DFT results

gas-phase reaction Ir(EtCp)(cod) → IrH(cod) + cyclo[C(CHCH3)CHCHCHCH], cod: 1,5-cyclooctadiene by ωB97M(2)//PBE0-D3(BJ) (remark: the same calculation in ωB97M-V missed its lab check on main-group barriers; the saddle lies below the separated products) => ΔH‡(298 K), single step 328.9 kJ/mol
gas-phase reaction SiH3Cl + NH3 → SiH3(NH2) + HCl by CCSD(T)//PBE0-D3(BJ) (remark: not checked against measurements; the barrier from the reactants' complex may be much higher) => ΔH^‡ at 298 K for one step, referenced to isolated reactants 61.3 kJ/mol
gas-phase reaction SiH2(NMe2)2 + NH3 → SiH2(NH2)(NMe2) + HNMe2 by CCSD(T)//PBE0-D3(BJ) (remark: not checked against measurements; the barrier from the reactants' complex may be much higher) => ΔH^‡ at 298 K for one step, referenced to isolated reactants 106.4 kJ/mol
gas-phase reaction Zr(NMe2)3(NEtMe) → ZrH(NMe2)3 + MeN=CHMe by ωB97M-V//PBE0-D3(BJ) (remark: not checked against measurements; the saddle lies below the separated products) => one-step activation enthalpy at 298 K 154.5 kJ/mol, Gibbs free energy of activation at 298 K and 1 bar (one step) 159 kJ/mol, Gibbs free energy of activation at 500 K and 1 bar (one step) 160 kJ/mol, Gibbs free energy of activation at 700 K and 1 bar (one step) 161 kJ/mol
gas-phase reaction WF6 + Si(OSiH3)3 → WF5 + SiF(OSiH3)3, second reactant: a molecular model of an E′ centre, which is a threefold Si with an unpaired electron; surface modeled: silica by PBE0-D3(BJ)//ωB97X-D3(BJ) (remark: not checked against measurements; strong spin-orbit coupling is left out) => ΔH‡(298 K) relative to separated reactants on the doublet surface -15.3 kJ/mol
gas-phase reaction Mo(MeCp)(CO)(NO) + Si(OH)2(OSiH3)2 → MoH(OSi(OH)(OSiH3)2)(MeCp)(CO)(NO), second reactant: a molecular model of a geminal silanol; surface modeled: silica by ωB97M-V//ωB97X-D3(BJ) (remark: not checked against measurements) => enthalpy barrier at 298 K with respect to the free reactants on the singlet potential energy surface -27.8 kJ/mol
gas-phase reaction Al(CH3CH(CH3)O)(CH3)2 + Si(O)(OSiH3)3 → Al(CH3CH(CH2)O)(CH3)2 + Si(OH)(OSiH3)3, second reactant: a molecular model of a non-bridging oxygen, which is an Si-O radical; surface modeled: silica by PW6B95-D3(BJ)//ωB97X-D3(BJ) (remark: not checked against measurements; the saddle lies below the separated products) => ΔH‡(298 K) relative to separated reactants on the doublet surface -137.0 kJ/mol
gas-phase oxidative addition Rh(EtCp) + NH3 → RhH(EtCp)(NH2) by PW6B95-D3(BJ)//ωB97X-D3(BJ) (remark: the same calculation in ωB97M-V missed its lab check on activation energies) => enthalpy barrier at 298 K with respect to the free reactants on the singlet potential energy surface 22.2 kJ/mol
gas-phase reaction HfCpCl3 + SiH(NH2)3 → HfHCl3 + Si(NH2)3(cyclo[CHCHCHCHCH]), second reactant: a molecular model of a hydride on nitride; surface modeled: silicon nitride by PBE0-D3(BJ)//ωB97X-D3(BJ) (remark: not checked against measurements; the saddle lies below the separated products; another of the model's groups binds in the highest saddle, which may lie too low) => enthalpy barrier at 298 K with respect to the free reactants on the singlet potential energy surface 114.3 kJ/mol
addition channel of the gas-phase RuO₄ + SiH₄ reaction leading to RuO₂(SiH₃O)(OH) by CCSD(T)//ωB97X-D3(BJ) (remark: not checked against measurements; its basis overbinds saddles with such heavy atoms, so the barrier is probably too low) => enthalpy barrier at 298 K with respect to the free reactants on the singlet potential energy surface 32.3 kJ/mol
WO₂Cl₂ + N₂H₄ → WO₂(NH₂NH)Cl + HCl (gas-phase protonolysis) by r2SCAN-D4//ωB97X-D3(BJ) (remark: the same calculation in ωB97M-V missed its lab check on activation energies; the saddle lies below the separated products) => enthalpy barrier at 298 K with respect to the free reactants on the singlet potential energy surface -0.8 kJ/mol
the gas-phase reaction GaMe2(NHEt) → GaHMe2 + HN=CHMe by ωB97M-V//PBE0-D3(BJ) (remark: not checked against measurements) => one-step activation enthalpy at 298 K 148.2 kJ/mol, Gibbs free energy of activation at 298 K and 1 bar (one step) 153 kJ/mol, Gibbs free energy of activation at 500 K and 1 bar (one step) 155 kJ/mol, Gibbs free energy of activation at 700 K and 1 bar (one step) 156 kJ/mol
gas-phase reaction ZrCl3(NHtBu) → ZrCl3(NH2) + Me2C=CH2 by ωB97M-V//PBE0-D3(BJ) (remark: not checked against measurements) => one-step activation enthalpy at 298 K 256.3 kJ/mol, Gibbs free energy of activation at 298 K and 1 bar (one step) 250 kJ/mol, Gibbs free energy of activation at 500 K and 1 bar (one step) 246 kJ/mol, Gibbs free energy of activation at 700 K and 1 bar (one step) 242 kJ/mol
gas-phase reaction P(NiPr2)3 → P(NHiPr)(NiPr2)2 + propene by ωB97M-V//PBE0-D3(BJ) (remark: not checked against measurements) => one-step activation enthalpy at 298 K 271.1 kJ/mol, Gibbs free energy of activation at 298 K and 1 bar (one step) 270 kJ/mol, Gibbs free energy of activation at 500 K and 1 bar (one step) 269 kJ/mol, Gibbs free energy of activation at 700 K and 1 bar (one step) 268 kJ/mol
gas-phase reaction BiPh3 + NH3 → BiPh2(NH2) + C6H6 by PBE0-D3(BJ) (remark: not checked against measurements; the barrier from the reactants' complex may be much higher) => ΔH^‡ at 298 K for one step, referenced to isolated reactants 148.9 kJ/mol, ΔS‡ (298 K, 1 bar), one step, relative to separated reactants -139 J/(mol K)
gas-phase reaction NH3 + cyclo[CH2SiH2CH2SiH2] → CH3SiH2CH2SiH2NH2, second reactant: a molecular model of a carbosilane ring of two Si; surface modeled: a low-k organosilicate by PBE0-D3(BJ)//ωB97X-D3(BJ) (remark: not checked against measurements) => enthalpy barrier at 298 K with respect to the free reactants on the singlet potential energy surface 121.7 kJ/mol
gas-phase reaction SiH3(NMe2) + H2O → SiH2(NMe2)(OH) + H2 by ωB97M(2)//PBE0-D3(BJ) (remark: not checked against measurements; the barrier from the reactants' complex may be much higher) => ΔH^‡ at 298 K for one step, referenced to isolated reactants 131.4 kJ/mol
gas-phase reaction AlEt2Cl + NH3 → AlEtCl(NH2) + C2H6 by ωB97M(2)//PBE0-D3(BJ) (remark: not checked against measurements; the barrier from the reactants' complex may be much higher) => ΔH^‡ at 298 K for one step, referenced to isolated reactants 17.3 kJ/mol
gas-phase reaction AlH(CH3)2 → Al(CH3) + CH4 by RPBE//PBE0-D3(BJ) (remark: the same calculation in ωB97M-V missed its lab check on main-group barriers) => ΔH‡(298 K), single step 270.5 kJ/mol
the gas-phase reaction Si(OMe)4 → SiH(OMe)3 + HCHO by r2SCAN-D4//PBE0-D3(BJ) (remark: not checked against measurements) => one-step activation enthalpy at 298 K 305.2 kJ/mol
the gas-phase reaction SiH2Br2 + H2O → SiH2Br(OH) + HBr by r2SCAN-D4//PBE0-D3(BJ) (remark: not checked against measurements; the barrier from the reactants' complex may be much higher) => ΔH^‡ at 298 K for one step, referenced to isolated reactants 35.8 kJ/mol
the gas-phase abstraction Rh(cod)Cp + H → Rh(cyclo[CH2CH2CHCHCH2CHCHCH])Cp + H2, cod: 1,5-cyclooctadiene by PBE0-D3(BJ)//ωB97X-D3(BJ) (remark: the same calculation in ωB97M-V missed its lab check on activation energies) => ΔH‡(298 K) relative to separated reactants on the doublet surface -0.8 kJ/mol
gas-phase reaction SeH(OEt) → Se + EtOH by PBE0-D3(BJ) (remark: not checked against measurements; the products need a change of spin) => one-step activation enthalpy at 298 K 164.0 kJ/mol, one-step entropy change on activation at 298 K and 1 bar -4 J/(mol K)
gas-phase reaction CoCp2 + SiH(NH2)3 → CoHCp + Si(NH2)3(cyclo[CHCHCHCHCH]), second reactant: a molecular model of a hydride on nitride; surface modeled: silicon nitride by PW6B95-D3(BJ)//ωB97X-D3(BJ) (remark: not checked against measurements; the saddle lies below the separated products; another of the model's groups binds in the highest saddle, which may lie too low) => H(TS) − H(separated reactants) at 298 K on the quartet path 95.5 kJ/mol